Calculated properties

Q: What does G0W0@ωB97X-D3(BJ)//ωB97X-D3(BJ) give for gaseous CoF2(OH) (name: difluoro(hydroxo)cobalt) (remark: not checked against measurements)?
A: The vertical ionization energy from occupied level 19 (counted from the HOMO, degenerate levels as one) is 19.3 eV, the vertical ionization energy from occupied level 20 (counted from the HOMO, degenerate levels as one) is 31.2 eV, the vertical ionization energy from occupied level 21 (counted from the HOMO, degenerate levels as one) is 32.1 eV, the vertical ionization energy from occupied level 22 (counted from the HOMO, degenerate levels as one) is 35.5 eV and the vertical ionization energy from occupied level 23 (counted from the HOMO, degenerate levels as one) is 36.3 eV.

Q: What does DD-PBE0 on HSE06 geometries give for a Ge–Se defect pair (GeSi–SeSi) in Si (elemental silicon) (charge +1, spin 1/2, about C3v symmetry, nucleus: Si with 3 Si at 2.34 to 2.35 Å and 1 Se at 2.51 Å, 4.21 Å from the atom with the most spin, mean of 3 alike) (remark: probably depends on the cell's size)?
A: The atomic spin population (Voronoi partitioning) is 0.098 electrons.

Task: estimate the B3LYP-D4/C-PCM result for the second transition state in the aqueous cleavage of the Si-C bond of SiH-CH2 at a corner of the cage Si4(CH2)6, whose other corners bear H (a cluster model of SiC) by OH⁻ (3 further explicit waters, etchant at 1 mol/L, direct path with no adduct; at this point: H transfer).
Answer: Si(central)–C(leaving) bond length 4.230 angstrom and magnitude of the imaginary vibrational frequency 301 cm-1

Task: estimate the harmonic transition-state theory on optB88-vdW//rev-vdW-DF2 result for the reaction Mo((CH3)3CN)2Cl2* → Mo((CH3)3CN)2Cl* + Cl* on Mo(110) precovered with 5.7 CH3 per nm² (in-plane cell area 1.75 nm²) (remark: the same calculation in rev-vdW-DF2 missed its lab check on clean surfaces' barriers; the saddle has no imaginary mode on a rigid slab; may be too fast, as any rise to the separated fragments isn't counted).
Answer: base-10 logarithm of the reaction probability per incident gas molecule at 300 °C, if not blocked by the layer 0.0

Task: estimate the r2SCAN molecular dynamics result for the recoil ejection of HfCl from the surface of aminated monoclinic HfO2(001), with 3.8 bridging NH2 and 3.8 bridging OH per nm², then modified (NH2 replaced by Cl: 0.9 per nm²) (17.14 eV center-of-mass recoil of HfCl along the outward normal, with its Hf atom 2.54 Å below the highest atom and 5 Hf-O bonds to the substrate, cell area 1.06 nm², T = 0 K, one trajectory) (remark: may be off, as the trajectory didn't conserve energy well).
Answer: potential energy change at 281.8 fs 12.08 eV, potential energy change at 314.8 fs 12.45 eV and potential energy change at 347.8 fs 12.75 eV

Q: What does r2SCAN meta-GGA give for As on Al's site near the interface of Al2O3 on cation-terminated In0.5Ga0.5As(001) (5.8 Å into the amorphous Al2O3 from interface 1, the upper cation-terminated (001) face of In0.5Ga0.5As against Al2O3, at a site bonded to 5 O) (remark: one site in one model; shallow levels aren't counted; includes a wider rearrangement of the stack)?
A: The stable charge state across the In₀.₅Ga₀.₅As band gap is 0.00 e.

Task: estimate the HSE06 ΔSCF on r2SCAN geometries result for an O atom (of a hydroxyl; neighbours Zn at 2.06 Å (which has 4 O), Zn at 2.14 Å (5 O), Ga at 2.15 Å (5 O); H at 0.970 Å; 0.97 Å from the defect) at interstitial H (charge +1; as a hydroxyl; nearest metals Zn at 2.5 Å, Zn at 2.5 Å, Ga at 2.7 Å, Zn at 2.9 Å and Zn at 3.3 Å) in amorphous GaZnO_x (Ga/Zn = 1/5) (remark: a learned potential made the glass; without the cell's charged background, about 0.2 eV higher per unit of positive charge).
Answer: oxygen 1s core-level binding energy minus its mean value in the film without defects 2.33 eV

Q: What does B3LYP-D4/C-PCM give for the aqueous-phase attack of the OH⁻ ion that cleaves the Si–N bond of Si(OH)₃-NHSiH₃ (a cluster representing silicon nitride) (no added explicit waters, c(etchant) = 1 mol dm⁻³, via an associative pathway) (remark: this method missed its lab check; with so few waters the barrier may be far off; ωB97M-V's Si-N barriers are far below those from measured etch rates)?
A: The Gibbs energy change at 25 °C on going from the structure at the foot of the ωB97M-V barrier to the one at its top is 92.7 kJ/mol.